DFT results

| formula | system | theory | remark | ¹⁷O quadrupolar coupling constant C_Q [MHz] |
|---|---|---|---|---|
| a-InGaZnO4 cooled at a rate of 270 × 10¹² K/s | O atom (bonded to 2 In and 1 Ga; 3.09 Å from the defect) at an O vacancy holding one H (charge -1; as H on metal; the missing O was bonded to 2 In and 2 Zn; nearest metals Zn at 1.8 Å, In at 2.1 Å, Zn at 2.1 Å, In at 2.4 Å and Ga at 3.3 Å) | LAK on r²SCAN geometries | such values missed their lab check; a learned potential made the glass; it may ionize in a larger cell; metals trap two of the electrons, and in HSE06 such forms are almost never as stable as charge +1 | 4.41 |